Calculated properties

## low quartz (SiO₂), C–Zr defect pair (C_Si–Zr_Si), charge +1, spin 1/2, about C1 symmetry, nucleus: Si with 4 O at 1.61 to 1.62 Å, 3.91 Å from the atom with the most spin
HSE06 results
net spin on the atom (in its Voronoi cell): 0.000 electrons

## Zn on Si's site near the interface of amorphous SiO2 on amorphous InGaZnO4 (model 2), 1.9 Å into the amorphous SiO2 from interface 2, at a site bonded to 4 O
r²SCAN results
remark: one site in one model; includes a wider rearrangement of the stack; involves a charge at which the stack's own anions bond to each other; not converged with the cell's size; the same calculation in HSE06 missed its lab check
transition level above valence band of amorphous InGaZnO4 (0/-2): 0.80 eV

## bare Ru(0001), gain peak (mostly the symmetric C-H stretch of CH3 bonded to N) in the infrared difference spectrum (after less before, reacting groups only, field normal to the surface, 20 cm-1 line width) of the step Ta(NMe2)5 → Ta(NMe2)4* + NMe2*, 1.0 nm² cell
r2SCAN+rVV10 results
remark: not checked against measurements; the product may have lower forms
infrared intensity gained (per cell, as that of one line of the same height): 170 km/mol

## gaseous ZrOF2, name: difluorooxozirconium
binary-encounter-Bethe (BEB) theory on G0W0 levels//ωB97X-D3(BJ) results
remark: not checked against measurements
electron-impact ionization rate coefficient (Maxwellian electrons, kT = 2 eV): 9.2e-17 m³/s
electron-impact ionization rate coefficient (Maxwellian electrons, kT = 3 eV): 9.8e-16 m³/s
electron-impact ionization rate coefficient (Maxwellian electrons, kT = 5 eV): 7.7e-15 m³/s
electron-impact ionization rate coefficient (Maxwellian electrons, kT = 10 eV): 4.6e-14 m³/s

## Ni2 Si1 (space group Pnma), substitutional K on the Ni site, most favorable crystallographically distinct site, rich conditions limited only by the pure elements or spontaneous vacancies, no other intermetallics or compounds included
PBEsol on r2SCAN geometries results
remark: not checked against measurements
solution energy (Ni-rich, K from bulk K): 6.31 eV
solution energy (Si-rich, K from bulk K): 5.38 eV

## an extra Co atom in amorphous Si4O5N2, charge +3, mean over cells' lowest sites
r²SCAN results
remark: this method missed its lab check; a learned potential made the glass; charge or spin leaves the guest in some cells
distance from Co to its nearest atom: 1.83 Å

## a-InGaO (In:Ga = 1:5), O atom (bonded to 1 In and 2 Ga; 3.88 Å from the defect) at interstitial H (charge +1; as a hydroxyl; nearest metals Ga at 2.4 Å, Ga at 2.5 Å, In at 2.5 Å, Ga at 2.7 Å and Ga at 3.3 Å)
r²SCAN results
remark: not checked against measurements; a learned potential made the glass; without the cell's charged background, about 0.2 eV higher per unit of positive charge; with the core hole its sign may differ
initial-state O 1s binding-energy shift (relative to its element's mean in the defect-free film): -0.09 eV
initial-state O 1s binding-energy shift (relative to the same atom without the defect): 0.10 eV

## a-InZnO (In:Zn = 1:1), 11 non-hydroxyl O atoms (those within 4 Å of the defect) at interstitial H (charge +1; as a hydroxyl; nearest metals Zn at 2.3 Å, Zn at 2.3 Å, Zn at 2.6 Å, In at 2.6 Å and In at 2.8 Å)
r²SCAN results
remark: not checked against measurements; a learned potential made the glass; without the cell's charged background, about 0.2 eV higher per unit of positive charge
mean initial-state O 1s binding-energy shift (relative to the same atoms without the defect): 0.04 eV

## a-InGaO (In:Ga = 2:1), Ga atom (bonded to 6 O; to 5 O without the defect; 2.52 Å from the defect) at an O vacancy holding two H (charge +2; as one H on metal and a hydroxyl; the missing O was bonded to 1 In and 2 Ga; nearest metals Ga at 1.8 Å, Ga at 2.0 Å, In at 2.6 Å, In at 3.3 Å and In at 3.3 Å)
r²SCAN results
remark: not checked against measurements; a learned potential made the glass; includes a lasting rearrangement of the glass; without the cell's charged background, about 0.2 eV higher per unit of positive charge; with the core hole its sign may differ
initial-state Ga 1s binding-energy shift (relative to its element's mean in the defect-free film): -0.05 eV
initial-state Ga 1s binding-energy shift (relative to the same atom without the defect): -0.02 eV

## reaction AlCpCl* → AlCl* + (Cp)* on Al-terminated NiAl(100)
rev-vdW-DF2 results
remark: this method missed its lab check; an adsorbate's ring lies on the surface, and has nearly left its metal
activation barrier from the adsorbed reactant: 1.06 eV

## interstitial H near the interface of Al2O3 on cation-terminated In0.5Ga0.5As(001), 4.3 Å into the In0.5Ga0.5As from interface 1, the upper cation-terminated (001) face of In0.5Ga0.5As against Al2O3, bonded to 1 As at charge +1, bonded to 1 Ga at charge -1
HSE06 results
remark: one site in one model; one charge is only metastable; its depth differs with its charge; this method missed its lab check; includes rebonding
vertical level above valence band of In0.5Ga0.5As (charge 0 to +1): 0.60 eV
relaxation energy after the vertical transition (charge 0 to +1): 0.49 eV
mass-weighted displacement ΔQ between the charge states (+1/0): 9.8 amu^½ Å

## amorphous SiO2 between W(110) electrodes with 1.8 more O per nm², Si atom (bonded to 3 O at 1.65 to 1.70 Å and 2 W at 2.61 to 3.08 Å; 1.1 Å from the defect's centre; 2.4 Å into the amorphous SiO2 from the electrode's outer plane) at an O vacancy (1.7 Å into the amorphous SiO2 from the electrode's outer plane) in a stack
PBEsol ΔSCF on r2SCAN geometries results
remark: atoms' shifts narrowly missed their lab check; one small model of the interface; the stack has a lower, rebuilt form; without the defect, a final state screened by an electron from the metal, up to 1 eV under the poorly screened one; the frozen core made Si's shifts 12% too large in test molecules
core-level Si 2p binding-energy shift (relative to the same atom without the defect): -1.13 eV
initial-state part of the Si 2p shift (relative to the same atom without the defect): -0.26 eV
final-state (screening) part of the Si 2p shift (relative to the same atom without the defect): -0.87 eV

## the first transition state in the aqueous cleavage of the Si-O bond of Si(CH3)2-O in the ring Si(CH3)2O(SiH2O) (a cluster model of a low-k organosilicate) by acid hydrolysis with H3O⁺, 3 further explicit waters, etchant at 1 mol/L, associative path; at this point: Si-O forms
B3LYP-D4/C-PCM results
Si-O distance (bond to the leaving group): 1.732 Å
magnitude of the imaginary frequency: 44 cm-1
Si-O distance (forming bond): 2.785 Å
angle between the forming bond and the bond to the leaving group: 79 degrees

## h-BN, Be–vacancy defect pair (Be_B–V_N), at the measured lattice, charge +2, atom: Be with 3 N at 1.56 to 1.89 Å, part of the defect
r2SCAN ΔSCF results
remark: such values missed their lab check, which had only other elements; functionals differ on Be's initial-state shifts
initial-state part of the Be 1s shift (relative to Be on B's site at charge -1): 5.15 eV
final-state (screening) part of the Be 1s shift (relative to Be on B's site at charge -1): -0.04 eV

## C adatom dangling bond above a second-layer C, backed by three Si, near the SiO₂/4H-SiC interface on the polar faces, 0.5 Å into the amorphous SiO2 from interface 1, the Si face, (0001), of 4H-SiC against SiO2, total charge 0, reaction: C• + HF → C-F + H
HSE06 results
remark: one path at one site in one model; an end point may not be fully relaxed; not checked against measurements
reaction energy from separated reactants to separated products: 1.19 eV

## β-phase Si₃N₄ (10-10) surface with areal densities of 4.5 NH₂/nm² and 4.5 NH/nm², band of the Si-N stretch of NH2 bonded to Si (mixed with the motion of the slab's own bonds; 6 modes per cell) at the reacting site before the step N-H* + HfCl4 → N-HfCl3* + HCl, cell area 1.3 nm²
rev-vdW-DF2 results
mean length of the stretching bonds: 1.742 Å

## fluorine-passivated anatase TiO₂(101), 5.2 terminal + 5.2 bridging F per nm², C atom (bonded to 3 H and C; one of 2 alike) of intact adsorbed iPrOH, at a coverage of 0.86/nm²
PBEsol ΔSCF on r2SCAN+rVV10 geometries results
remark: its lab check passed, but had no case like this
core-level C 1s binding energy (from the vacuum level of the adsorbate-free surface, calibrated to one measured line): 290.94 eV

## diamond-cubic Ge (space group Fd-3m), N on Ge's site next to interstitial F, at the measured lattice, charge 0, C1 but nearly Cs symmetry, local vibrational mode: the 2nd highest of 4
PBEsol results
remark: the structure may be metastable in r2SCAN
harmonic wavenumber (64-site cell, one k-point): 550 cm-1

## bimolecular gas-phase exchange MoH(O)₂Cl + AlH₃ → MoH₂(O)₂ + AlH₂Cl
transition-state theory with Eckart tunneling on r2SCAN-D4//ωB97X-D3(BJ) results
remark: not checked against measurements; in ωB97M-V at 300 °C it's limited by collisions, so only an upper bound; one step's saddle wasn't found in DFT; overstated, as the saddle lies below the reactants; the pair may be trapped as a complex
log10 of the rate constant in cm³ molecule⁻¹ s⁻¹ (100 °C, high-pressure limit): -9.4
log10 of the rate constant in cm³ molecule⁻¹ s⁻¹ (200 °C, high-pressure limit): -9.3
log10 of the rate constant in cm³ molecule⁻¹ s⁻¹ (300 °C, high-pressure limit): -9.3
log10 of the rate constant in cm³ molecule⁻¹ s⁻¹ (400 °C, high-pressure limit): -9.3

## amorphous InGaZnO4 with 6.9 OH per nm², C atom (in C6H16N2Zr; bonded to 3 H and N; one of 2 alike) of the adsorbed product of the step O-H* + O-Zr(NEtMe)3* → (O)2Zr(NEtMe)2* + HNEtMe (earlier: Zr(NEtMe)4 binds at O-H and loses NEtMe as HNEtMe), coverage 0.86 per nm²
r2SCAN on r2SCAN+rVV10 geometries results
remark: one small patch, and a learned potential made the glass; the surface is metastable, as it has a lower form; the product may have lower forms
Bader charge of C (ground state): 0.36 e
Bader charge of C (with the core hole, counting its charge): -0.78 e
adsorbate's gain of Bader electrons with the core hole (which overstates the charge transfer): 0.11

## reaction AlI3* → AlI2* + I* on Al/Sc-terminated Al3Sc(111) precovered with 2.5 (MeCp) per nm², surface cell area 2.03 nm²
r2SCAN+rVV10//rev-vdW-DF2 results
remark: the same calculation in rev-vdW-DF2 missed its lab check on clean surfaces' barriers; the surface itself rearranges; it may split as it lands; may include a further rebuilding of the surface
activation barrier from the adsorbed reactant: 0.10 eV

## amorphous In-Ga oxide (In:Ga = 1:1), In atom (bonded to 6 O at 2.07 to 2.38 Å), defect-free, quenched sample 7
r2SCAN with semicore states results
remark: such values missed their lab check, which had only other elements; a learned potential made the glass
quadrupole coupling C_Q of ¹¹⁵In: -162 MHz

## a-GaZnO (Ga:Zn = 5:1), Ga atom (with a share of the trapped electrons; neighbours O at 1.86, 1.88 and 1.90 Å; nearest metal Ga at 2.40 Å; 2.78 Å from the defect) at interstitial H (charge -1; as a hydroxyl; nearest metals Ga at 2.5 Å, Ga at 2.8 Å, Ga at 2.8 Å, Ga at 2.8 Å and Zn at 3.2 Å)
r²SCAN results
remark: such values missed their lab check; a learned potential made the glass; metals trap two of the electrons
quadrupole coupling C_Q of ⁷¹Ga: -26.8 MHz
field-gradient asymmetry η: 0.26

## gas-phase ion-pair formation e⁻ + Hf(vinyl)(NMe2)3 → Hf(vinyl)(NMe2)2⁺ + NMe2⁻ + e⁻
B2GP-PLYP-D3(BJ)//ωB97X-D3(BJ) results
remark: not checked against measurements
thermochemical threshold energy at 0 K: 9.16 eV

## pre-reactive complex in the gas-phase reaction of MoOCl₄ with SiH₃OSiOSiH₃ to give MoO(SiCl(OSiH₃)₂)Cl₃, singlet; second reactant: a molecular model of a twofold Si, which is a silylene; surface modeled: silica
PBE0-D3(BJ)//ωB97X-D3(BJ) results
remark: not checked against measurements
enthalpy at 298 K relative to the separated reactants: -59.4 kJ/mol

## HfO2 (space group Pca21), interstitial O next to interstitial O, charge +1, spin 1/2, about C1 symmetry, nucleus: O with 1 O at 1.43 Å and 3 Hf at 2.08 to 2.73 Å, part of the defect, 3.19 Å from the atom with the most spin
r2SCAN on HSE06 geometries results
remark: this charge is never the stable one; the electron may be partly the host's own; in a test radical the isotropic part was over 25% off the all-electron value
isotropic ¹⁷O hyperfine coupling a: -7.88 MHz
axial ¹⁷O hyperfine coupling b (A∥ = a + 2b): -10.6 MHz

## bixbyite In2O3 (space group Ia-3), vanadium (V, which isn't a vacancy) on In's site, charge 0, spin 1, on the In site with 6 O at a mean 2.19 Å, about C2 symmetry, nucleus: In with 6 O at 2.14 to 2.23 Å, 3.33 Å from the atom with the most spin, mean of 2 alike
r2SCAN on HSE06 geometries results
remark: rough, as it's sensitive to the k-mesh; the isotropic part lacks core polarization
isotropic ¹¹⁵In hyperfine coupling a: 83.6 MHz
axial ¹¹⁵In hyperfine coupling b (A∥ = a + 2b): 1.16 MHz

## α-PbO2-type TiO2 with 1 In for Ti and 1 P for Ti in 16 formula units, lowest arrangement found, stress-free, space group P1
r2SCAN+rVV10 results
remark: not checked against measurements; the α-PbO2-type cell's phonons weren't tested
mean bond length of In: 2.142 Å
effective coordination number of In: 5.8
mean bond length of Ti: 1.930 Å
effective coordination number of Ti: 5.3
mean bond length of P: 1.562 Å
effective coordination number of P: 4

## a-GaZnO (Ga:Zn = 1:1), O atom (bonded to 4 Zn; 2.58 Å from the defect) at interstitial H (charge +1; as a hydroxyl; nearest metals Zn at 2.2 Å, Ga at 2.3 Å, Zn at 2.4 Å, Zn at 2.6 Å and Ga at 2.6 Å)
r²SCAN results
remark: not checked against measurements; a learned potential made the glass; without the cell's charged background, about 0.2 eV higher per unit of positive charge; with the core hole its sign may differ
initial-state O 1s binding-energy shift (relative to its element's mean in the defect-free film): 0.00 eV
initial-state O 1s binding-energy shift (relative to the same atom without the defect): 0.32 eV

## polar orthorhombic Hf₀.₅Zr₀.₅O₂(001) thin film (space group Pca2_1) with silicon-terminated CoSi₂(001) top and bottom electrodes shorted together, 8 cation planes thick, ordered alloy, fluorite-type CoSi2 strained to fit the film, abrupt single-domain model, polarization counted from cubic fluorite, with 1/2 N added for each outermost cation at its top interface
RPBE on r2SCAN+rVV10 geometries results
remark: not checked against measurements; the electrode is strained by up to 5.1%; such voltages were far off in lab checks, mostly with the wrong sign
built-in voltage (top electron barrier minus bottom, at zero displacement field): -0.37 V

## isolated platinum adatom on the (110) surface of tungsten subjected to 1.5% tensile biaxial strain
transition-state theory on RPBE with r2SCAN+rVV10's prefactor results
remark: not checked against measurements
rate per path of hopping in the easiest direction (25 °C): 640 s⁻¹
rate per path of hopping in the easiest direction (100 °C): 39000 s⁻¹
rate per path of hopping in the easiest direction (250 °C): 4.2e+06 s⁻¹
rate per path of hopping in the easiest direction (400 °C): 5.6e+07 s⁻¹

## α-Al2O3 (space group R-3c), Ca on Al's site next to Hf on Al's site, charge -1, spin 1/2, about C3 symmetry, nucleus: O with 4 Al at 1.86 to 1.98 Å, 3.41 Å from the atom with the most spin, mean of 3 alike
HSE06 results
net p spin on the atom (in its PAW sphere): 0.003 electrons